{"formula": "ruthenium nickel silicide (RuNiSi2)", "sg": "P21", "case": "+1.6% (100) biaxial strain", "xc": "r²SCAN", "E_strain [meV per atom]": 7.024, "mean in-plane stress (negative in compression) [GPa]": 5.724}
{"formula": "Mo2 S1 Te3", "case": "two-dimensional crystal, in-plane εxx = εyy = +4.8%", "xc": "LDA", "E_strain [meV per atom]": 54.89, "average in-plane stress σ2D (+ tensile, − compressive) [N/m]": 5.087}